Simulation summary

| Formula | Symmetry | Case | Functional | Result | experiment |
|---|---|---|---|---|---|
| rocksalt InAs | Fm-3m, No. 225 | uniaxially strained by -1.6% along [110] | DFT (PBEsol) | mass per unit volume 7.009 g/cc; nearest-neighbor distance averaged over all atoms 2.819 angstrom; shortest bond length from In to its first coordination sphere 2.819 angstrom; maximum first-shell bond length around indium 2.829 angstrom; strain averaged over the two transverse directions 0.536 % | unstrained InAs (F-43m): density = 5.66 g/cm³ (given as specific gravity) |
| rocksalt SiC | Fm-3m, No. 225 | - | DFT (PBE) | mass per unit volume 3.994 g/cc; nearest-neighbor distance averaged over all atoms 2.027 angstrom; cell parameter a 4.055 angstrom; min. NN distance for Si 2.027 angstrom | SiC (phase not stated): density = 3.21 g/cm³ (300 K) |